DFT results

formula; space group; method; remark; energy relative to the I4mm ordering with 50% unlike pairs [meV/atom]
orthorhombic V5W3Pd4; Imm2; HISS; doubtful: it includes the strain energy of another functional's geometry; -79.45